Simulation summary

An O atom (bonded to Ru; one of 2 alike) of intact adsorbed RuO4 on hydroxylated monoclinic HfO2(-111), with 2.3 terminal OH and 2.3 bridging OH per nm² (coverage 0.76 per nm²) was studied in r2SCAN on r2SCAN+rVV10 geometries (remark: less sure, as electrons probably drifted into a level that the hole pulls down), where its Bader charge on O in the core-hole state, including the charge of the hole equals -0.40 e and its adsorbate's uptake of Bader electrons in response to core ionisation (overstates the charge transfer) equals 0.57.

Within r2SCAN on r2SCAN+rVV10 geometries, a surface O atom (bonded to 3 Al; 0.1 Å below the surface's top heavy atom; one of 21 alike) of bare α-Al2O3(0001) is found to have a ground-state partial charge on O from Bader analysis of -1.64 e and a Bader charge on O in the core-hole state, including the charge of the hole of -0.92 e.

Within r2SCAN on r2SCAN+rVV10 geometries, a surface O atom (bonded to H and Si, and to Hf of the adsorbate; level with the adsorbate-free surface's top heavy atom) beside the adsorbed product of the step O-Hf(NEt2)3* → O-Hf(NHEt)(NEt2)2* + CH2=CH2 (earlier: Hf(NEt2)4 binds at O-H and loses NEt2 as HNEt2) on (101) face of alpha-cristobalite SiO2 carrying 4.9 hydroxyls per square nanometre as single silanols (surface concentration Γ = 0.61 nm⁻²) (remark: the product may have lower forms) is found to have a ground-state partial charge on O from Bader analysis of -1.48 e and a Bader charge on O in the core-hole state, including the charge of the hole of -0.92 e.